* amorphous InGaZnO_x (In/Ga/Zn molar ratio 4/2/3), In atom (bonded to 5 O; 3.93 Å from the defect) at an O vacancy holding one H (charge -1; as H on metal; the missing O was bonded to 1 In, 1 Ga and 1 Zn; nearest metals Ga at 1.4 Å, In at 1.8 Å, Zn at 2.2 Å, In at 3.2 Å and Zn at 3.3 Å): HSE06 on r2SCAN geometries (remark: such values missed their lab check, which had only other elements; a learned potential made the glass; it may ionize in a larger cell; metals trap two of the electrons, and in HSE06 such forms are almost never as stable as charge +1) quadrupole coupling C_Q of ¹¹⁵In -261 MHz
* amorphous In-Ga-Zn oxide (In:Ga:Zn = 2:1:1), In atom (bonded to 6 O; 3.85 Å from the defect) at interstitial H (charge -1; as H on metal; nearest metals In at 1.8 Å, Zn at 2.0 Å, In at 2.8 Å, In at 2.9 Å and Ga at 2.9 Å): HSE06 on r2SCAN geometries (remark: such values missed their lab check, which had only other elements; a learned potential made the glass; usually not the lowest form at this charge) quadrupole coupling C_Q of ¹¹⁵In 215 MHz
* amorphous indium-gallium oxide (1:1 In:Ga), In atom (bonded to 4 O; to 5 O without the defect; 2.51 Å from the defect) at an O vacancy holding one H (charge +1; as H on metal; the missing O was bonded to 4 In; nearest metals In at 2.2 Å, In at 2.3 Å, In at 2.4 Å, In at 2.5 Å and In at 3.7 Å): HSE06 on r2SCAN geometries (remark: such values missed their lab check, which had only other elements; a learned potential made the glass) quadrupole coupling C_Q of ¹¹⁵In 392 MHz
* amorphous indium-zinc oxide (1:2 In:Zn), In atom (bonded to 5 O at 2.09 to 2.24 Å), non-defective cell, melt-quench realization 1: HSE06 on r2SCAN geometries (remark: such values missed their lab check, which had only other elements; a learned potential made the glass) quadrupole coupling C_Q of ¹¹⁵In 230 MHz
* non-crystalline InGaZnO₄ formed by cooling at 270 kelvin per picosecond, In atom (bonded to 5 O and 1 H; to 5 O without the defect; 1.88 Å from the defect) at interstitial H (charge -1; as H on metal; nearest metals Zn at 1.6 Å, In at 1.9 Å, Zn at 2.9 Å, In at 3.1 Å and Ga at 3.2 Å): HSE06 on r2SCAN geometries (remark: such values missed their lab check, which had only other elements; a learned potential made the glass; usually not the lowest form at this charge) quadrupole coupling C_Q of ¹¹⁵In -229 MHz
* amorphous In-Ga-Zn oxide (In:Ga:Zn = 3:1:2), In atom (bonded to 5 O at 2.11 to 2.21 Å), defect-free, quenched sample 5: HSE06 on r2SCAN geometries (remark: such values missed their lab check, which had only other elements; a learned potential made the glass) quadrupole coupling C_Q of ¹¹⁵In 160 MHz
* amorphous InGaZnO_x (In/Ga/Zn molar ratio 5/1/6), In atom (bonded to 6 O at 2.07 to 2.35 Å), non-defective cell, melt-quench realization 2: LAK on r2SCAN geometries (remark: such values missed their lab check, which had only other elements; a learned potential made the glass) quadrupole coupling C_Q of ¹¹⁵In -217 MHz
* amorphous indium-zinc oxide (5:1 In:Zn), In atom (bonded to 6 O; 2.88 Å from the defect) at interstitial H (charge -1; as a hydroxyl; nearest metals In at 2.6 Å, In at 2.7 Å, In at 2.8 Å, In at 2.9 Å and In at 2.9 Å): LAK on r2SCAN geometries (remark: such values missed their lab check, which had only other elements; a learned potential made the glass; it may ionize in a larger cell; metals trap two of the electrons, and in HSE06 such forms are almost never as stable as charge +1; includes a lasting rearrangement of the glass) quadrupole coupling C_Q of ¹¹⁵In 201 MHz
* amorphous indium-zinc oxide (1:1 In:Zn), In atom (bonded to 5 O and 1 H; to 6 O without the defect; 2.27 Å from the defect) at an O vacancy holding two H (charge 0; as two H on metals; the missing O was bonded to 4 In; nearest metals In at 2.1 Å, In at 2.1 Å, In at 2.3 Å, In at 2.5 Å and In at 3.5 Å): LAK on r2SCAN geometries (remark: such values missed their lab check, which had only other elements; a learned potential made the glass; includes a lasting rearrangement of the glass) quadrupole coupling C_Q of ¹¹⁵In 197 MHz
* amorphous indium-gallium oxide (3:1 In:Ga), In atom (bonded to 5 O; to 6 O without the defect; 2.22 Å from the defect) at an O vacancy (charge +2; the missing O was bonded to 4 In; nearest metals In at 2.0 Å, In at 2.2 Å, In at 2.3 Å, In at 3.0 Å and Ga at 3.2 Å): LAK on r2SCAN geometries (remark: such values missed their lab check, which had only other elements; a learned potential made the glass) quadrupole coupling C_Q of ¹¹⁵In -137 MHz
* amorphous-phase In₂O₃, In atom (bonded to 6 O; 3.91 Å from the defect) at interstitial H (charge +1; as a hydroxyl; nearest metals In at 2.6 Å, In at 2.8 Å, In at 2.9 Å, In at 3.2 Å and In at 3.3 Å): LAK on r2SCAN geometries (remark: such values missed their lab check, which had only other elements; a learned potential made the glass) quadrupole coupling C_Q of ¹¹⁵In -73 MHz
* amorphous InGaZnO_x (In/Ga/Zn molar ratio 1/1/2), In atom (bonded to 6 O; 2.89 Å from the defect) at an O vacancy holding two H (charge +2; as one H on metal and a hydroxyl; the missing O was bonded to 1 In, 1 Ga and 2 Zn; nearest metals In at 2.0 Å, Zn at 2.2 Å, Zn at 2.4 Å, Ga at 2.6 Å and Zn at 3.5 Å): r²SCAN (remark: such values missed their lab check, which had only other elements; a learned potential made the glass; includes a lasting rearrangement of the glass) quadrupole coupling C_Q of ¹¹⁵In 224 MHz, field-gradient asymmetry η 0.73
* amorphous InGaZnO_x (In/Ga/Zn molar ratio 10/1/1), In atom (bonded to 6 O; 2.96 Å from the defect) at interstitial H (charge +1; as a hydroxyl; nearest metals In at 2.6 Å, In at 2.6 Å, In at 3.0 Å, In at 3.1 Å and In at 3.2 Å): LAK on r2SCAN geometries (remark: such values missed their lab check, which had only other elements; a learned potential made the glass; includes a lasting rearrangement of the glass) quadrupole coupling C_Q of ¹¹⁵In 220 MHz
* amorphous In-Ga-Zn oxide (In:Ga:Zn = 4:1:1), In atom (bonded to 6 O; 3.78 Å from the defect) (the lower in coupling of 2 such) at an O vacancy holding two H (charge +2; as one H on metal and a hydroxyl; the missing O was bonded to 2 In, 1 Ga and 1 Zn; nearest metals In at 1.6 Å, Ga at 2.4 Å, In at 2.5 Å, Zn at 2.8 Å and In at 3.7 Å): r²SCAN (remark: such values missed their lab check, which had only other elements; a learned potential made the glass) quadrupole coupling C_Q of ¹¹⁵In -128 MHz, field-gradient asymmetry η 0.81
* amorphous In-Ga-Zn oxide (In:Ga:Zn = 5:1:3), In atom (bonded to 5 O; to 6 O without the defect; 2.52 Å from the defect) at an O vacancy (charge 0; the missing O was bonded to 3 In; nearest metals In at 2.0 Å, Zn at 2.2 Å, In at 2.4 Å, In at 2.5 Å and In at 2.9 Å): LAK on r2SCAN geometries (remark: such values missed their lab check, which had only other elements; a learned potential made the glass; the structure isn't a minimum in HSE06; it may ionize in a larger cell) quadrupole coupling C_Q of ¹¹⁵In 158 MHz
* amorphous In-Zn oxide (In:Zn = 2:1), In atom (bonded to 6 O at 2.09 to 2.52 Å), defect-free, quenched sample 1: HSE06 on r2SCAN geometries (remark: such values missed their lab check, which had only other elements; a learned potential made the glass) quadrupole coupling C_Q of ¹¹⁵In 277 MHz
* amorphous InGaZnO_x (In/Ga/Zn molar ratio 2/2/1), In atom (bonded to 5 O at 2.11 to 2.18 Å), non-defective cell, melt-quench realization 8: r2SCAN with semicore states (remark: such values missed their lab check, which had only other elements; a learned potential made the glass) quadrupole coupling C_Q of ¹¹⁵In -122 MHz
* amorphous InGaZnO_x (In/Ga/Zn molar ratio 3/1/1), In atom (bonded to 6 O at 2.11 to 2.25 Å), non-defective cell, melt-quench realization 3: r2SCAN with semicore states (remark: such values missed their lab check, which had only other elements; a learned potential made the glass) quadrupole coupling C_Q of ¹¹⁵In -92 MHz
* amorphous InGaZnO_x (In/Ga/Zn molar ratio 1/2/1), In atom (bonded to 6 O; 3.76 Å from the defect) at an O vacancy (charge 0; the missing O was bonded to 1 In, 2 Ga and 1 Zn; nearest metals Ga at 1.6 Å, In at 1.7 Å, Ga at 2.5 Å, Zn at 2.6 Å and In at 3.8 Å): LAK on r2SCAN geometries (remark: such values missed their lab check, which had only other elements; a learned potential made the glass) quadrupole coupling C_Q of ¹¹⁵In -392 MHz
* amorphous InGaZnO_x (In/Ga/Zn molar ratio 3/2/1), In atom (bonded to 6 O; 3.74 Å from the defect) at an O vacancy holding two H (charge 0; as two H on metals; the missing O was bonded to 2 In, 1 Ga and 1 Zn; nearest metals Zn at 1.9 Å, Ga at 2.1 Å, In at 2.5 Å, In at 3.1 Å and In at 3.6 Å): LAK on r2SCAN geometries (remark: such values missed their lab check, which had only other elements; a learned potential made the glass) quadrupole coupling C_Q of ¹¹⁵In 129 MHz